{"compound": "amorphous InGaZnO₄ quenched at 3 K/ps", "system": "H on metal at an O vacancy holding one H (charge +1)", "method": "r2SCAN meta-GGA", "remark": "such values missed their lab check, which had only other elements; a learned potential made the glass; some sites include a lasting rearrangement of the glass", "average absolute quadrupolar coupling constant C_Q of H-2, 7 sites bonded to 1 In and 1 Zn [MHz]": 0.051}
{"compound": "Al₃Ni₂", "space_group": "P3̄m1", "system": "Sb in solid solution, rich limits from the elemental reference phases or the onset of spontaneous vacancy formation, neglecting secondary compound phases", "method": "optB86b-vdW on r²SCAN geometries", "remark": "the same calculation in r2SCAN missed its lab check; may not be converged with the cell's size; this route is in doubt", "equilibrium activation energy Q for diffusion via Ni vacancies in the Ni-rich limit, measured from its lowest-energy site [eV]": 6.68, "Q (V_Ni mechanism, equilibrium, Al-rich, from the most stable site) [eV]": 2.56}